First-principles data

CoCrP2 in P21/m, (001) facet, 5.8 Å film by r2SCAN+SOC => work function 5.34 eV
Fe4Pt2Pd3 in C2/m, (100) facet, 8.0 Å film by PBEsol+SOC (remark: doubtful: it includes the strain energy of another functional's geometry) => specific surface energy 2.31 J/m2
In8Te3Se3S2 in Pm by HSE06+D3(BJ) => calculated maximum gap around the Fermi energy 1.139 eV, calculated HOMO-LUMO energy gap ΔEHL 1.139 eV
WSb2S in C2/m, (110) facet, 12.5 Å film by r2SCAN meta-GGA => specific surface energy 0.87 J/m2